First-principles data

Ca3Ga4Al2 (No. 12) / SevenNet-0 (machine-learned potential) / VRH shear modulus G 14.74 GPa / Young's modulus (Voigt–Reuss–Hill average) 39.96 GPa / Poisson's ratio ν_H in the Hill approximation 0.356 / longitudinal wave speed c_L in a polycrystal 4.201 km s⁻¹ / S-wave velocity of the polycrystalline material 1.987 km s⁻¹ / Debye temperature Θ_D from the average sound velocity 236.2 K
CoPdNi (100) surface (No. 12), film thickness 10.6 Å / HSE (remark: doubtful: it includes the strain energy of another functional's geometry) / surface energy γ 1.35 J/m^2
In4Ga2P5As (No. 6), neutral V_{In} (site 2 of 4), 24-atom supercell / HLE16 (remark: doubtful) / total spin magnetic moment of the cell 1.068 μB / largest single-site spin moment (m_max) 0.242 μB
Sr2Rh2Ga3 (No. 12), Pd_{Rh}, sublattice concentration 1/8 / GGA-PBEsol (remark: doubtful: the cells may differ in a second way, such as a distortion that only some of them made, so their differences needn't come from the stated change) / substitution energy -0.21 eV
MoRuCoAl9 (No. 146), Au_{Co}, sublattice concentration 1/4 / GGA-PBEsol / substitution energy -0.07 eV
RhPtPd4 (001) surface (No. 12), film thickness 12.6 Å / TM / density of states N(E) averaged over approximately E_F ± 0.2 eV 2.177 states/eV per atom
Sr8N4O (No. 216) / MACE-MPA-0+D3(BJ) (machine-learned potential) / atomic volume 24.1 A^3/atom
CsAlTe2 (001) surface (No. 15), film thickness 11.9 Å / MS0 / VBM depth below vacuum 5.07 eV
Ba2CaF6 (010) surface (No. 71), film thickness 5.9 Å / GGA-PBEsol / E_vac − E_CBM 2.17 eV
In2AlNP2 (Imm2) / HSE / a-axis length 3.759 Å / lattice constant b 3.932 Å / unit-cell edge length c 15.97 Å / theoretical density 4.680 g/cm^3 / mean nearest-neighbour (NN) spacing 2.276 Å / minimum interatomic distance 2.034 Å
Cu2ZnSiSSe3 (No. 8), Al_{Zn}, sublattice concentration 1/4 / HSE / calculated widest gap in the density of states around E_F 1.439 eV / calculated HOMO-LUMO energy gap ΔE_HL 0.000 eV
Pt5In3 (No. 55) / GGA-PBEsol / bulk modulus 191 GPa
RhSbO4 (No. 109) / PBEsol+DMFT / long-time d-shell moment in the paramagnet (maximum over sites) 0.000 μB / largest instantaneous d-shell moment m_inst 1.014 μB
ordered BaMg2Sn1.5Ge0.5 (No. 21), Cd_{Mg} (site 3 of 3), sublattice concentration 1/12 / vdW-DF2 (remark: doubtful: it includes the strain energy of another functional's geometry) / substitution energy 0.28 eV
PtCoO2 (No. 166), Ni_{Co}, 25% Ni doping / GGA-PBEsol (remark: doubtful) / density of states N(E) averaged over approximately E_F ± 0.4 eV 0.354 states/eV per atom
La4Pt3Ag (No. 25), Pb_{Ag}, sublattice concentration 1/4 / HSE03 / density of states N(E) averaged over approximately E_F ± 0.4 eV 0.664 states/eV per atom
ordered Ga0.2Al0.8P0.2As0.8 (100) surface (No. 44), film thickness 8.0 Å / AM05 / E_vac − E_CBM 3.99 eV
Sn2Si5 (C2/m), B substituting for Si (site 2 of 5), 1 in 30 / SevenNet-0 (machine-learned potential) / substitution energy 1.12 eV
MgScCrS4 (Imma), Ti substituting for Sc, 1 in 4 / r²SCAN / a-axis length 7.336 Å / lattice constant b 7.354 Å / unit-cell edge length c 10.40 Å / ⟨d⟩ from the doped site to its 6 NNs 2.491 Å / volumetric strain based on volume per atom -0.911 %
chalcopyrite ZGP (No. 122), Be_{Ge}, sublattice concentration 1/10 / HSE / calculated widest gap in the density of states around E_F 1.799 eV / calculated HOMO-LUMO energy gap ΔE_HL 0.000 eV; vs experimental value: undoped ZnGeP2 (chalcopyrite, I-42d): band gap 2.2 eV (298 K)
hexagonal uranium disilicide (11-20) surface, film thickness 10.0 Å / GGA-PBEsol / magnetic moment 0.58 μ_B/atom
RhIrB2O6 (R-3), Pb substituting for Ir, 1 in 4 / GGA-PBEsol / substitution energy -0.04 eV
K3TaSeTe3 (No. 160), Ti_{Ta}, sublattice concentration 1/4 / TASK / calculated widest gap in the density of states around E_F 2.177 eV / calculated HOMO-LUMO energy gap ΔE_HL 0.000 eV
VZnCd2Ga3 (No. 12) / HSEsol / calculated E_g 0.00 eV